Computed values

HSE06 gives an O vacancy (charge +1; the missing O was bonded to 2 In, 1 Ga and 1 Zn; nearest metals Ga at 2.1 Å, In at 2.1 Å, Zn at 2.6 Å, In at 2.6 Å and Zn at 3.5 Å) in low-density amorphous InGaZnO4 (4.75 g/cm³) (remark: not checked against measurements; a learned potential made the glass) a relative energy referenced to the average of the two adjacent charge states (if positive, not stable at any Fermi level) of 0.25 eV.